DFT results

Au10SnGe in P-1 by rMS-RPBEl (remark: doubtful: it includes the strain energy of another functional's geometry) → energy of mixing from Au5Ge and Au5Sn in the C2/m structure -0.380 meV/atom